Computed values

- monoclinic Gd2O24Sr21 (P2/m): DFT (r2SCAN) ρ_calc 5.20 g cm⁻³, energy relative to competing phases 19 meV per atom, atomization energy per atom 5.46 eV atom⁻¹
- orthorhombic B6Sc3Si (Pmma): DFT (PBEsol) ρ_calc 3.55 g cm⁻³, energy relative to competing phases 56 meV per atom, density of states at the Fermi energy 0.30 per eV per atom
- CaTi2Nb4N10 (Cm): DFT (r2SCAN) formation energy -1.3 eV atom⁻¹
- hexagonal B3Hf2Tl (P-6m2): DFT (r2SCAN) modulus of elasticity in shear 96 GPa, Young modulus 239 GPa
- trigonal O4RaZn3 (P3121): hybrid DFT (HSE06) computed E_g^dir 2.83 eV, computed energy gap including spin-orbit interaction 2.73 eV
- Y2Mg2B2N5Cl (R-3m): DFT (r2SCAN) high-frequency dielectric constant ε_∞ (r2SCAN) 4.42
- Zr7TaNi8As8 (Pm): DFT (r2SCAN) ρ_calc 8.64 g cm⁻³, atomization energy per atom 5.39 eV atom⁻¹, density of states at the Fermi energy 0.417 per eV per atom
- monoclinic Ag3F6Rh (C2/m): DFT (r2SCAN) net magnetic moment μ 0.0 μB/atom